Computed values

Task: estimate the r2SCAN meta-GGA result for SnLa$_2$O$_5$ [#62].
Answer: energy of formation -3.0 eV per atom

Q: What does r2SCAN meta-GGA give for Y5GaS4 [I4/m]?
A: The energy of formation is -2.0 eV per atom.

Q: What does r2SCAN+rVV10 give for CoScSi [#62]?
A: The energy of formation is -0.8 eV per atom.

Q: What does r2SCAN+rVV10 give for ThSe2 [Pnma]?
A: The energy of formation is -2.0 eV per atom.